At the SOGGA level, Fe1 Hg1 Pt2 [P4/mmm] shows a density of electronic states g(E) within roughly 0.2 eV on either side of the Fermi level of 0.590 states/eV per atom, a mean Fermi velocity ⟨vF⟩ of 5.096 10⁵ m/s, a spin polarization near EF of -46.55 % and a largest on-site spin moment of 2.982 Bohr magnetons.
According to PET-OMAD-S+D3(BJ) (machine-learned potential), Cd1 Mg2 O4 Zn1 [Amm2] has a G_Hill of 33.35 GPa, a polycrystalline Young's modulus (Hill) of 91.74 GPa, a Poisson's ratio (Voigt–Reuss–Hill average) of 0.375, an isotropic aggregate VP of 5.919 km/s, a polycrystalline transverse sound velocity of 2.644 km/s and an elastic-constant Debye temperature TD of 381.3 K.